crystal & symmetry & system & functional & work function [eV] \\
\hline
TiBi$_2$ (101) & I4/mcm, tetragonal & film thickness 11.2 Å & HSE & 4.0 \\
CaPt$_2$AlSi (100) & P4/nmm, tetragonal & film thickness 16.5 Å & r²SCAN+SOC & 3.9 \\